Computed values

r²SCAN+rVV10 run on Na4Sb(PO4)3 [#155] finished: ρ = 3.24 g/cm³, energy above the convex hull of competing phases = 59 meV per atom, cohesive energy per atom = 4.86 eV atom⁻¹
r²SCAN run on Nb3Te [#223] finished: ρ = 9.22 g/cm³, energy above the convex hull of competing phases = 29 meV per atom, cohesive energy per atom = 5.62 eV atom⁻¹, DOS at the Fermi level = 0.51 per eV per atom
r²SCAN run on LiYZnN2 [P3m1] finished: ρ = 5.42 g/cm³, cohesive energy per atom = 4.35 eV atom⁻¹
r²SCAN run on RbAsS2 [Cc] finished: ρ = 2.88 g/cm³, energy above the convex hull of competing phases = 32 meV per atom, cohesive energy per atom = 3.12 eV atom⁻¹
r²SCAN run on Li2Zr5Se8 [C2/m] finished: ρ = 5.77 g/cm³, energy above the convex hull of competing phases = 64 meV per atom, cohesive energy per atom = 4.97 eV atom⁻¹, DOS at the Fermi level = 0.49 per eV per atom
r²SCAN+rVV10 run on LiBaInAs2 [#14] finished: ρ = 5.09 g/cm³, energy above the convex hull of competing phases = -54 meV per atom, cohesive energy per atom = 3.50 eV atom⁻¹
r²SCAN run on FeNiP4 [#7] finished: ρ = 5.00 g/cm³, cohesive energy per atom = 4.22 eV atom⁻¹
r²SCAN run on Li2ThN2 [P-3m1] finished: ρ = 7.00 g/cm³, energy above the convex hull of competing phases = -114 meV per atom, cohesive energy per atom = 4.95 eV atom⁻¹; vs measured: Li2ThN2 (P-3): density = 6.95 g/cm³ (X-ray density)